| crystal | space group | method | result |
|---|---|---|---|
| monoclinic O₂₃Si₁₂ | C2 | r2SCAN | electrons' least distance to the next band, among the states near their edge 0.19 eV; holes' least distance to the next band, among the states near their edge 1.57 eV; distance from the electrons' edge to the other spin's 0.00 eV; distance from the holes' edge to the other spin's 0.00 eV; mean mass of the heavier carrier 0.95 mₑ; ratio of the heavier carrier's mean mass to the lighter one's 1.10 |
| Mn3Cl8 | P2 | r2SCAN+rVV10 | electrons' least distance to the next band, among the states near their edge 0.30 eV; holes' least distance to the next band, among the states near their edge 0.11 eV |